{"formula": "Sr₄Pd₅PtP₆", "sg": "Immm", "xc": "r2SCAN", "shear modulus [GPa]": 49, "Young's modulus [GPa]": 127}
{"formula": "CdAu2O4", "sg": "I41/amd", "xc": "r2SCAN+U", "shear modulus [GPa]": 16, "Young's modulus [GPa]": 43}
{"formula": "BaAl₂Te₄", "sg": "P4/nbm", "xc": "r2SCAN+rVV10", "shear modulus [GPa]": 16, "Young's modulus [GPa]": 40}
{"formula": "Na₂[B(OH)₄]Cl", "sg": "P4/nmm", "xc": "r2SCAN", "shear modulus [GPa]": 23, "Young's modulus [GPa]": 56}
{"formula": "Sr₃Al₂As₄", "sg": "C2/c", "xc": "r2SCAN", "shear modulus [GPa]": 30, "Young's modulus [GPa]": 74}
{"formula": "ordered Mg₀.₅Cd₀.₅Te₀.₇₅Se₀.₂₅", "sg": "C2", "xc": "r2SCAN+rVV10", "shear modulus [GPa]": 14, "Young's modulus [GPa]": 38}
{"formula": "Cu₃Pt₃S₈", "sg": "R-3m", "xc": "r2SCAN", "shear modulus [GPa]": 27, "Young's modulus [GPa]": 71}
{"formula": "Ca₄GeO₆", "sg": "R-3c", "xc": "r2SCAN", "shear modulus [GPa]": 71, "Young's modulus [GPa]": 178}
{"formula": "Nb₆GaC₄", "sg": "Cmcm", "xc": "r2SCAN", "shear modulus [GPa]": 138, "Young's modulus [GPa]": 346}
{"formula": "CrP", "sg": "Pnma", "xc": "r2SCAN", "shear modulus [GPa]": 92, "Young's modulus [GPa]": 204}
{"formula": "YAgAl₂", "sg": "R-3m", "xc": "r2SCAN", "shear modulus [GPa]": 53, "Young's modulus [GPa]": 134}
{"formula": "half-Heusler LiMgSb", "xc": "r2SCAN", "shear modulus [GPa]": 29, "Young's modulus [GPa]": 71}
{"formula": "Cs₂LiLa(BO₃)₂", "sg": "Pbcm", "xc": "r2SCAN", "shear modulus [GPa]": 25, "Young's modulus [GPa]": 66}
{"formula": "ordered Hg₀.₂₅Cd₀.₇₅Se", "sg": "P-43m", "xc": "r2SCAN+rVV10", "shear modulus [GPa]": 14, "Young's modulus [GPa]": 38}
{"formula": "CaMg₈Al₄", "sg": "I4/mmm", "xc": "r2SCAN", "shear modulus [GPa]": 29, "Young's modulus [GPa]": 72}
{"formula": "BaAuO2", "sg": "C2/m", "xc": "r2SCAN", "shear modulus [GPa]": 26, "Young's modulus [GPa]": 71}